Formula	System	Method	Remark	Result
reaction SiH4* + I* -> SiH3* + HI* on silicon-terminated TaSi2(10-12) precovered with 6.5 I/nm²	surface cell area 1.53 nm²	harmonic transition-state theory on rev-vdW-DF2	this method missed its lab check on clean surfaces' barriers; the surface itself rearranges; an adsorbed state may be short-lived; the barrier may be far too high, as the path may not begin at the reactant's lowest pose; the search may have missed a lower arrangement of the layer	base-10 logarithm of the per-site forward rate constant in s⁻¹ at 200 °C and unit coverages -4.1; base-10 logarithm of the per-site forward rate constant in s⁻¹ at 300 °C and unit coverages -1.6; base-10 logarithm of the per-site forward rate constant in s⁻¹ at 400 °C and unit coverages 0.2
surface reaction cyclo[CH2CH2CH2CH2CH2]* -> cyclo[CH2CH2CH2CH2CH]* + H* on the (110) face of D0₂₃ ZrAl3, Al-terminated	-	harmonic transition-state theory on r2SCAN+rVV10//rev-vdW-DF2	the same calculation in rev-vdW-DF2 missed its lab check on barriers	log10 k_f(200 °C) in s⁻¹ -0.4; log10 k_f(300 °C) in s⁻¹ 1.8; log10 k_f(400 °C) in s⁻¹ 3.3; log10 of the reverse reaction rate per site in s⁻¹ at unit coverages and 300 °C 3.4; log10 of the probability of reaction per surface impingement from the gas at 300 °C -10.7